Simulation summary

- polar orthorhombic (Pca21) ZrO2, (001) film at -1% biaxial strain, uniform polarization reversal through the tetragonal structure: r2SCAN (remark: not checked against measurements) switching barrier 43.8 meV per formula unit, spontaneous polarization (half the charge switched along c) 55.5 μC/cm²
- polar o-HfO2 with 3.12% of the cations replaced by Co and 1.56% of the O sites left vacant as compensation, stress-free, one quasi-random Hf31CoO63 cell, uniform polarization reversal through the tetragonal structure: PBEsol (remark: not checked against measurements) switching barrier 63.5 meV per formula unit, energy of the reversed state relative to the start, with the dopants left in place 9.7 meV per formula unit, spontaneous polarization (half the charge switched along c) 50.5 μC/cm²
- Y-doped wurtzite Al0.75Sc0.25N with Y on 2.08% of cation sites, stress-free, one quasi-random Al35Sc12YN48 cell, uniform polarization reversal through the layered hexagonal structure: HSE06 on r2SCAN+rVV10 geometries (remark: not checked against measurements) switching barrier 120.2 meV per formula unit
- polar orthorhombic (Pca21) Hf0.5Zr0.5O2 with Dy on 6.25% of the cation sites and compensating vacancies on 1.56% of the O sites, stress-free, one quasi-random Hf15Zr15Dy2O63 cell, uniform polarization reversal through the tetragonal structure: HSE06 on r2SCAN+rVV10 geometries (remark: not checked against measurements) switching barrier 45.7 meV per formula unit
- Mg-doped wurtzite ZnO with Mg on 66.7% of cation sites, (0001) film at +1% biaxial strain, one quasi-random Mg32Zn16O48 cell, lowest unconstrained path found for polarization reversal in 48 formula units: PBEsol (remark: not checked against measurements) switching barrier 48.3 meV per formula unit
- polar orthorhombic (Pca21) Hf0.5Zr0.5O2 with Co on 3.12% of the cation sites and compensating vacancies on 1.56% of the O sites, stress-free, one quasi-random Zr16Hf15CoO63 cell, lowest unconstrained path found for polarization reversal in 32 formula units: PBEsol (remark: not checked against measurements) switching barrier 43.3 meV per formula unit
- wurtzite GaN co-doped with Sr (8.33% of cation sites) and Zr (8.33% of cation sites), stress-free, one quasi-random Ga40Sr4Zr4N48 cell, uniform polarization reversal through the layered hexagonal structure: r2SCAN+rVV10 (remark: not checked against measurements) switching barrier 383.1 meV per formula unit, energy of the reversed state relative to the start, with the dopants left in place 20.7 meV per formula unit, spontaneous polarization (half the charge switched along c) 122.9 μC/cm²
- polar o-HfO2 with 3.12% of the cations replaced by Ba and 1.56% of the O sites left vacant as compensation, (001) film at +3% biaxial strain, one quasi-random Hf31BaO63 cell, uniform polarization reversal with oxygen crossing the cation planes, through Pbcm: HSE06 on r2SCAN+rVV10 geometries (remark: not checked against measurements) switching barrier 208.4 meV per formula unit
- polar o-Hf0.5Zr0.5O2 with 6.25% of the cations replaced by Y and 1.56% of the O sites left vacant as compensation, stress-free, one quasi-random Hf15Zr15Y2O63 cell, uniform polarization reversal with oxygen crossing the cation planes, through Pbcm: HSE06 on r2SCAN+rVV10 geometries (remark: not checked against measurements) switching barrier 176.8 meV per formula unit
- La-doped wurtzite Al0.75Sc0.25N with La on 12.5% of cation sites, stress-free, one quasi-random Al30Sc12La6N48 cell, lowest unconstrained path found for polarization reversal in 48 formula units: r2SCAN (remark: not checked against measurements) switching barrier 39.7 meV per formula unit
- polar o-ZrO2 with 9.38% of the cations replaced by Mn and 4.69% of the O sites left vacant as compensation, stress-free, one quasi-random Zr29Mn3O61 cell, lowest unconstrained path found for polarization reversal in 32 formula units: LDA (remark: not checked against measurements; a more distorted form of the stress-free polar phase is lower; its saddle is one of uniform reversal) switching barrier 8.3 meV per formula unit
- V-substituted orthorhombic Pca2_1 HfO2 (V on 12.5% of cation sites) compensated by vacancies on 3.12% of cation sites, stress-free, one quasi-random Hf27V4O64 cell, lowest unconstrained path found for polarization reversal in 32 formula units: PBEsol (remark: not checked against measurements) switching barrier 38.0 meV per formula unit
- orthorhombic Pca2₁ HfO2, (001) film at 0% biaxial strain, uniform polarization reversal through the tetragonal structure: HSE06 on r2SCAN+rVV10 geometries (remark: not checked against measurements) switching barrier 83.3 meV per formula unit
- charge-compensated Y/Ti co-doped polar orthorhombic HfO2 (Pca2_1) with Y on 6.25% and Ti on 3.12% of cation sites and vacancies on 1.56% of O sites, stress-free, one quasi-random Hf29Y2TiO63 cell, uniform polarization reversal with the polar and spacer layers swapping roles: r2SCAN+rVV10 (remark: not checked against measurements; another path to the same state is lower) switching barrier 89.3 meV per formula unit
- polar orthorhombic (Pca21) ZrO2 with Al on 12.5% of the cation sites and F on 6.25% of the anion sites, stress-free, one quasi-random Zr28Al4O60F4 cell, uniform polarization reversal through the tetragonal structure: r2SCAN+rVV10 (remark: not checked against measurements; the polar phase is strongly distorted; a more distorted form of the stress-free polar phase is lower) switching barrier 34.3 meV per formula unit, energy of the reversed state relative to the start, with the dopants left in place 29.3 meV per formula unit, spontaneous polarization (half the charge switched along c) 27.0 μC/cm²
- In-doped wurtzite AlN with In on 33.3% of cation sites, (0001) film at -2% biaxial strain, one quasi-random Al32In16N48 cell, lowest unconstrained path found for polarization reversal in 48 formula units: r2SCAN (remark: not checked against measurements) switching barrier 92.8 meV per formula unit
- polar orthorhombic (Pca21) Hf0.5Zr0.5O2, (111) film at -1% biaxial strain, one quasi-random Hf16Zr16O64 cell, uniform polarization reversal with the polar and spacer layers swapping roles: HSE06 on r2SCAN+rVV10 geometries (remark: not checked against measurements) switching barrier 55.0 meV per formula unit
- polar o-ZrO2 with 6.25% of the cations replaced by Al and 1.56% of the O sites left vacant as compensation, (001) film at -1% biaxial strain, one quasi-random Zr30Al2O63 cell, lowest unconstrained path found for polarization reversal in 32 formula units: HSE06 on r2SCAN+rVV10 geometries (remark: not checked against measurements) switching barrier 43.7 meV per formula unit
- polar orthorhombic (Pca21) HfO2 with La on 6.25% of the cation sites and W on 3.12% of the cation sites, stress-free, one quasi-random Hf29La2WO64 cell, uniform polarization reversal through the tetragonal structure: PBEsol (remark: not checked against measurements) switching barrier 49.8 meV per formula unit, energy of the reversed state relative to the start, with the dopants left in place -9.6 meV per formula unit, spontaneous polarization (half the charge switched along c) 51.6 μC/cm²
- Lu-doped wurtzite Al0.75Sc0.25N with Lu on 12.5% of cation sites, stress-free, one quasi-random Al30Sc12Lu6N48 cell, uniform polarization reversal through the layered hexagonal structure: LDA (remark: not checked against measurements) switching barrier 59.6 meV per formula unit, energy of the reversed state relative to the start, with the dopants left in place 7.4 meV per formula unit, spontaneous polarization (half the charge switched along c) 102.1 μC/cm²
- Lu-doped wurtzite AlN with Lu on 33.3% of cation sites, (0001) film at -1% biaxial strain, one quasi-random Al32Lu16N48 cell, lowest unconstrained path found for polarization reversal in 48 formula units: PBEsol (remark: not checked against measurements) switching barrier 52.8 meV per formula unit
- Dy-doped wurtzite AlN with Dy on 4.17% of cation sites, stress-free, one quasi-random Al46Dy2N48 cell, lowest unconstrained path found for polarization reversal in 48 formula units: r2SCAN+rVV10 (remark: not checked against measurements) switching barrier 83.8 meV per formula unit
- polar orthorhombic (Pca21) HfO2 with Sc on 6.25% of the cation sites and F on 3.12% of the anion sites, stress-free, one quasi-random Hf30Sc2O62F2 cell, uniform polarization reversal through the tetragonal structure: HSE06 on r2SCAN+rVV10 geometries (remark: not checked against measurements) switching barrier 83.1 meV per formula unit
- polar orthorhombic (Pca21) Hf0.5Zr0.5O2 with Ce on 6.25% of the cation sites, (001) film at -1% biaxial strain, one quasi-random Hf15Zr15Ce2O64 cell, uniform polarization reversal with oxygen crossing the cation planes, through Pbcm: PBEsol (remark: not checked against measurements) switching barrier 143.9 meV per formula unit, energy of the reversed state relative to the start, with the dopants left in place -0.1 meV per formula unit, spontaneous polarization (half the charge switched along c) 68.3 μC/cm²
- wurtzite Al0.75Sc0.25N with La on 8.33% of the cation sites, (0001) film at -1% biaxial strain, one quasi-random Al32Sc12La4N48 cell, uniform polarization reversal through the layered hexagonal structure: PBEsol (remark: not checked against measurements) switching barrier 362.3 meV per formula unit, energy of the reversed state relative to the start, with the dopants left in place 19.4 meV per formula unit, spontaneous polarization (half the charge switched along c) 114.9 μC/cm²
- cation-codoped polar orthorhombic ZrO2 containing Y (12.5% of cation sites) and Nb (12.5% of cation sites), stress-free, one quasi-random Zr24Y4Nb4O64 cell, lowest unconstrained path found for polarization reversal in 32 formula units: HSE06 on r2SCAN+rVV10 geometries (remark: not checked against measurements) switching barrier 8.1 meV per formula unit
- wurtzite ZnO with Mg on 50% of the cation sites, (0001) film at -1% biaxial strain, one quasi-random Zn24Mg24O48 cell, uniform polarization reversal through the layered hexagonal structure: PBEsol (remark: not checked against measurements) switching barrier 228.5 meV per formula unit, energy of the reversed state relative to the start, with the dopants left in place -0.1 meV per formula unit
- wurtzite GaN with La on 16.7% of the cation sites, (0001) film at -3% biaxial strain, one quasi-random Ga40La8N48 cell, lowest unconstrained path found for polarization reversal in 48 formula units: LDA (remark: not checked against measurements) switching barrier 73.4 meV per formula unit
- polar orthorhombic (Pca21) HfO2 with uncompensated vacancies on 4.69% of the O sites, stress-free, Hf32O61 cell, lowest unconstrained path found for polarization reversal in 32 formula units: r2SCAN+rVV10 (remark: not checked against measurements; the saddle is unconfirmed; may be too low; a path that begins at a vacancy wasn't tried) switching barrier 56.0 meV per formula unit
- polar orthorhombic (Pca21) HfO2 with Ce on 6.25% of the cation sites, (111) film at 0% biaxial strain, one quasi-random Hf30Ce2O64 cell, uniform polarization reversal through the tetragonal structure: LDA (remark: not checked against measurements) switching barrier 64.6 meV per formula unit, energy of the reversed state relative to the start, with the dopants left in place 3.1 meV per formula unit, spontaneous polarization (half the charge switched along c) 54.0 μC/cm²
- Sc-doped, O-deficient Pca2_1 HfO2 with Sc on 6.25% of cation sites and O vacancies on 1.56% (charge-compensating) plus 3.12% (uncompensated) of the O sites, stress-free, one quasi-random Hf30Sc2O61 cell, uniform polarization reversal through the tetragonal structure: LDA (remark: not checked against measurements) switching barrier 60.2 meV per formula unit, energy of the reversed state relative to the start, with the dopants left in place 14.3 meV per formula unit, spontaneous polarization (half the charge switched along c) 53.0 μC/cm²
- polar orthorhombic (Pca21) ZrO2 with Ge on 6.25% of the cation sites, stress-free, one quasi-random Zr30Ge2O64 cell, uniform polarization reversal through the tetragonal structure: HSE06 on r2SCAN+rVV10 geometries (remark: not checked against measurements; the path passes a structure below both polar states) switching barrier 16.9 meV per formula unit